First-principles data

We ran r2SCAN on Ag substituting for Ti (8-fold site) in Ti5Si3 (P63/mcm) (1 in 30) and found that its density of states within about 0.4 eV of the Fermi level is 0.659 states/eV per atom.

We ran HSE06 on the V_Pd⁰ defect (12-fold site) in tetragonal Pd3Ge (palladium germanide) (I4/mcm) (32 atoms per supercell) and found that its density of states within about 0.4 eV of the Fermi level is 0.213 states/eV per atom.

We ran PBE0 on La substituting for Y in YScCu2Te4 (P2/m) (1 in 4) and found that its computed widest gap near the Fermi level is 1.510 eV and its computed gap between filled and empty levels is 1.510 eV.

We ran BLYP on the Sb_Zn defect (next to 2 S and 2 Se) in orthorhombic Cd2Zn3S2Se3 (Imm2) (1 of 9 replaced) (remark: doubtful: the moment doesn't fit the electron count, so bands are partly filled on this k-mesh) and found that its net spin moment of the cell is 0.833 μB and its largest spin moment on one atom is 0.452 μB.